Simulation summary

Calculations on Si3H8* scission to SiH3SiH2SiH2* + H* on Si-terminated PtSi (011) (axis convention b < a < c) precovered by 15.8 Si nm⁻² (A = 1.58 nm²) with RPBE//rev-vdW-DF2 (remark: the search may have missed a lower arrangement of the layer) yield a transition-state energy referenced to the vapour-phase reactant of 1.06 eV.
Calculations on the scission by aqueous OH⁻ of the Ti–N bond in a TiF3-NHTi(OH)3 cluster modeling the oxidized surface of titanium nitride (3 more waters included explicitly, 1 mol dm⁻³ etchant, proceeds by hydrolysis) with ωB97M-V/C-PCM//B3LYP-D4 (remark: this method missed its lab check; the change with temperature is unreliable; rough, as its top isn't a saddle; the metal has fewer neighbors than in many solids, so may react far more easily than its film; the metal may hold too few waters; ωB97M-V's barriers on metals are below measured ones; forms with a further bridge, which can be much lower, were left out) yield a base-10 logarithm of the per-bond Eyring rate in s⁻¹ at 80 °C and an etchant concentration of 1 mol L⁻¹ of 9.1.